WTaN2 (space group P31m, #157) by DFT-PBEsol (remark: doubtful) -> resistivity from phonons at 300 K (in the basal plane) 96.65 μΩ cm, resistivity from phonons at 300 K (along c) 97.28 μΩ cm, electron-phonon coupling constant λ 1.321, electrons' mean free path at 300 K 1.369 nm
TaMoSe2Te2 (space group P3m1) by r2SCAN+rVV10 (remark: without LO-TO splitting) -> highest zone-center phonon 314 cm-1
Mo3Ti5 (space group P4/mmm, #123) by r2SCAN-L -> formation energy 0.0 eV/atom
InGa2AlP4 (space group P-42m) by DFT-PBEsol -> lowest optical phonon at the zone centre (negative if imaginary) 78.23 cm⁻¹
HfSeH2 (space group R3m, #160), (0001) plane strained biaxially by -2.25% by DFT-PBEsol -> lowest optical phonon at the zone centre (negative if imaginary) 176.5 cm⁻¹
Pt3Au6ZnHg2 (space group Cmm2) by DFT-PBEsol -> lowest optical phonon at the zone centre (negative if imaginary) 47.03 cm⁻¹
Hg2GeSiBi4 (space group I-4) by DFT-PBEsol -> volume 34 Å³/atom
TlHSe (space group Pm, #6) by rev-vdW-DF2 (remark: without LO-TO splitting) -> highest zone-center phonon 2207 cm-1
TiSnO3 (space group P21/m, #11) by r2SCAN+rVV10 -> formation energy -2.6 eV/atom
Al5Mn (space group Amm2, #38) by DFT (r2SCAN) -> volume 14 Å³/atom
yavapaiite-type BaGeP2O8 by hybrid DFT (HSE06) -> density 4.210 g/cm³, mean distance to the nearest neighbour 1.655 Å, lattice constant a 8.053 Å, lattice constant b 5.072 Å, lattice constant c 7.746 Å, β of the conventional cell 94.39 °
Nb3TiB4 (space group Pmm2, #25) by GAM -> density of states within about 0.2 eV of the Fermi level 0.241 states/eV per atom
MgCaRb2As2 (space group P-4m2, #115) by DFT-PBEsol -> electron effective mass 0.15 m_e
Sn2Mg2GeO8 (space group C2, #5) by SevenNet-l3i5 (machine-learned potential) -> formation energy -1.9 eV/atom
AlW2 (space group I4/mmm, #139) by HSEsol+SOC -> lowest optical phonon at the zone centre (negative if imaginary) 148.7 cm⁻¹
Ga3Sc2YN6 (space group P-3m1, #164) by DFT (r2SCAN) -> volume 11 Å³/atom
Sr3BaCs4As2Sb2 (space group Fmm2, #42) by DFT (r2SCAN) -> electron effective mass 0.26 m_e
CoPdP (space group P4/nmm) by HISS+SOC -> calculated band gap 0.0 eV
MoRh2Al (space group P4/mmm) by hybrid DFT (HSE06) -> volume 14 Å³/atom
GaCuLa (space group Imm2, #44), using the LaPdGa cell parameters by DFT-PBEsol -> electron-phonon coupling constant λ 0.389, electrons' mean free path at 300 K 4.247 nm
rubidium aluminium molybdate (space group P-3m1, #164) by DFT-PBEsol (remark: without LO-TO splitting) -> highest zone-center phonon 997 cm-1
LiHfRhPb (space group F-43m) by DFT-PBEsol -> elastic constant C44 80.15 GPa, Poisson's ratio (Hill average) 0.302, longitudinal speed of sound in a polycrystal 4.140 km/s, transverse speed of sound in a polycrystal 2.204 km/s, elastic Debye temperature 285.9 K
SnHf2Se6 (space group P-3m1, #164), (0001) plane strained biaxially by +1% by PET-MAD-S 1.6+D3(BJ) (machine-learned potential) -> lowest optical phonon at the zone centre (negative if imaginary) 17.39 cm⁻¹
CaRbSbI6 (space group P312, #149) by DFT (r2SCAN) -> volume 49 Å³/atom